{"compound": "ordered Hf0.75Ti0.25O2", "space_group": "P-43m", "method": "DFT-r2SCAN", "unit cell dimension a [Å]": 5.029}
{"compound": "CsCl-type FeSi", "system": "Ti_Si center, site fraction 1/16", "method": "DFT-r2SCAN", "remark": "doubtful: the average over energy may be far from the value at the Fermi level itself, and can even change the other way", "DOS near E_F (about ±0.4 eV) [states/eV per atom]": 0.475}
{"compound": "MgPb3S3Se", "space_group": "R3m", "system": "Vac_Pb[0] center (site 2 of 3), relative to the pure elements, supercell of 32 atoms", "method": "LAK", "remark": "doubtful: it includes the strain energy of another functional's geometry", "formation energy [eV]": 2.37}
{"compound": "SrCa2N2", "space_group": "P-3m1", "system": "(11-20) surface, 11.8 Å film", "method": "DFT-HSE06", "electron affinity (EA) [eV]": 1.75}
{"compound": "Mg3Rh3Bi", "space_group": "R-3m", "system": "neutral Bi vacancy, 28-atom cell", "method": "DFT-PBEsol", "DOS near E_F (about ±0.4 eV) [states/eV per atom]": 0.317}
{"compound": "Ba6O5F", "space_group": "C2/m", "method": "DFT-PBEsol", "bulk modulus B_0 [GPa]": 73}
{"compound": "MgS", "space_group": "P42/mnm", "system": "(001) surface, t_film = 10.2 Å", "method": "TASK", "ionisation energy [eV]": 6.40}
{"compound": "L10 AuCu", "space_group": "P4/mmm", "system": "Si_Au center, site fraction 1/16", "method": "BEEF-vdW", "DOS near E_F (about ±0.4 eV) [states/eV per atom]": 0.292}
{"compound": "Pt5CdSi", "space_group": "P4/mmm", "method": "DFT-HSE06", "DOS near E_F (about ±0.4 eV) [states/eV per atom]": 0.484}
{"compound": "Sr2GeO4", "space_group": "P21/m", "system": "(110) surface, 7.9 Å film", "method": "DFT-r2SCAN", "electron affinity (EA) [eV]": 1.03}
{"compound": "ordered Mg2.5Zn0.5Ga", "space_group": "P63/mmc", "system": "Au_Mg center (4-fold site), site fraction 1/30", "method": "AM05", "remark": "doubtful: it includes the strain energy of another functional's geometry", "ΔE_sub [eV]": -0.67}
{"compound": "MgLaGa2Al", "space_group": "I-4m2", "system": "La_Mg[0] center, relative to the pure elements, supercell of 25 atoms", "method": "DFT-HSE06", "remark": "doubtful: it includes the strain energy of another functional's geometry", "formation energy [eV]": 1.55}
{"compound": "ordered CsKTe0.5Se0.5", "space_group": "Imma", "method": "SOGGA11", "remark": "doubtful: it relaxed to a cell whose proportions differ from the given one's by over 8%", "energy relative to the composition-weighted average of CsKSe and CsKTe in their P4/nmm forms [meV per atom]": 4.827}
{"compound": "D022 VAl3", "space_group": "I4/mmm", "system": "Rh substituting for Al (site 2 of 2), 1 in 27", "method": "DFT-r2SCAN", "ΔE_sub [eV]": -0.29}
{"compound": "In3BAs2Sb2", "space_group": "Cm", "system": "(010) surface, t_film = 4.2 Å", "method": "DFT-r2SCAN", "average nearest-neighbor distance [Å]": 2.363, "slab thickness d between the centres of the outermost atoms [Å]": 3.278, "minimum atomic pair distance r_min [Å]": 2.012}
{"compound": "YNi3Si3", "space_group": "I4/mmm", "system": "Cu_Ni center (5-fold site), site fraction 1/12", "method": "r²SCAN+rVV10", "ΔE_sub [eV]": 0.97}